First-principles data

Within DFT (r2SCAN), ScTaP2 (P4/mmm) (on the lattice of ScZrP2) is found to have a mean distance to the nearest neighbour of 2.647 Å and a mean distance from the Ta site to its 6 nearest neighbours of 2.649 Å.
Hf2V2C3N (Pmmm) (in the Hf2Ta2C3N lattice) was studied in DFT (r2SCAN), where its mean distance to the nearest neighbour equals 2.209 Å and its mean distance from the V site to its 6 nearest neighbours equals 2.270 Å.
Within DFT (PBEsol), ZnCN2 (R-3m) (-2.4% equibiaxial strain in (11-20), other strain components zero) is found to have a mean distance to the nearest neighbour of 1.444 Å, a shortest distance from C to its first shell of neighbours of 1.226 Å and a longest distance from C to its first shell of neighbours of 1.226 Å.
T′-La2PdO4 (in the La2CuO4 lattice) was studied in DFT (r2SCAN), where its mean distance to the nearest neighbour equals 2.206 Å and its mean distance from the Pd site to its 4 nearest neighbours equals 1.996 Å.
Within r2SCAN+rVV10, β-PbO (+1% equibiaxial strain in (100), other strain components zero) is found to have a mean distance to the nearest neighbour of 2.225 Å, a shortest distance from O to its first shell of neighbours of 2.225 Å and a longest distance from O to its first shell of neighbours of 2.483 Å.
Within DFT (r2SCAN), the Co-Ni-Cu-Al compound CoNiCuAl2 (P3m1) ([0001]–[1-100] shear strain: +3%) is found to have a mean distance to the nearest neighbour of 2.375 Å, a shortest distance from Ni to its first shell of neighbours of 2.316 Å and a longest distance from Ni to its first shell of neighbours of 2.631 Å.
Within DFT (r2SCAN), Cu4SSeTe2 (P3m1) (+3% equibiaxial strain in (10-10), other strain components zero) is found to have a mean distance to the nearest neighbour of 2.408 Å, a shortest distance from Se to its first shell of neighbours of 2.354 Å and a longest distance from Se to its first shell of neighbours of 2.437 Å.
the Ta-Pt compound TaPt2 (Immm) ([100]–[010] shear strain: +2.4%) was studied in DFT (r2SCAN), where its mean distance to the nearest neighbour equals 2.767 Å, its shortest distance from Pt to its first shell of neighbours equals 2.767 Å and its longest distance from Pt to its first shell of neighbours equals 2.873 Å.
Within DFT (r2SCAN), AuCuIn2Te4 (I-42m) (on the lattice of AgCuIn2Te4) is found to have a mean distance to the nearest neighbour of 2.671 Å and a mean distance from the Au site to its 4 nearest neighbours of 2.754 Å.
Within DFT (r2SCAN), BaB2GeO6 (R-3) (+1.5% uniaxial strain along [0001], other dimensions held) is found to have a mean distance to the nearest neighbour of 1.564 Å, a shortest distance from B to its first shell of neighbours of 1.378 Å and a longest distance from B to its first shell of neighbours of 1.378 Å.
indium oxide (In2O3) (Pbcn) (+3% equibiaxial strain in (010), other strain components zero) was studied in hybrid DFT (HSE06), where its mean distance to the nearest neighbour equals 2.161 Å, its shortest distance from O to its first shell of neighbours equals 2.158 Å and its longest distance from O to its first shell of neighbours equals 2.361 Å.
Within r2SCAN+D3(BJ), GeS2 (P4_2/nmc) ([100]–[001] shear strain: +1.2%) is found to have a mean distance to the nearest neighbour of 2.233 Å, a shortest distance from S to its first shell of neighbours of 2.233 Å and a longest distance from S to its first shell of neighbours of 2.234 Å.
Within DFT (r2SCAN), ordered InAs0.6Sb0.4 (Imm2) is found to have a mean distance to the nearest neighbour of 2.680 Å, a lattice constant a of 4.450 Å, a lattice constant b of 22.27 Å, a lattice constant c of 6.268 Å and a mean distance from the In site to its 4 nearest neighbours of 2.725 Å.
Al2GeSe (I-42d) (on the lattice of Al2GeS) was studied in DFT (r2SCAN), where its mean distance to the nearest neighbour equals 2.398 Å and its mean distance from the Se site to its 4 nearest neighbours equals 2.476 Å.
yttrium scandium gallium nitride (Y2Sc2GaN5) (Immm) (in the Y2Sc2InN5 lattice) was studied in hybrid DFT (HSE06), where its mean distance to the nearest neighbour equals 2.290 Å and its mean distance from the Ga site to its 6 nearest neighbours equals 2.322 Å.
Within DFT (r2SCAN), magnesium cadmium tin oxide (MgCd2SnO4) (R3m) (in the MgCd2ZnO4 lattice) is found to have a mean distance to the nearest neighbour of 2.041 Å and a mean distance from the Sn site to its 4 nearest neighbours of 2.207 Å.